formula; symmetry; system; method; remark; strain energy E_s [meV per atom]; average of the two in-plane principal stresses (tension taken as positive) [GPa]
ordered Sn0.25Ge0.125Si0.625; P3m1; -1.6% isotropic strain within the (0001) plane; HISS+SOC; -; 7.657; -3.344
MnGaGe; P4/nmm; under biaxial strain of -3.6% in the (100) plane, other dimensions fixed; HISS; doubtful; 23.80; -6.616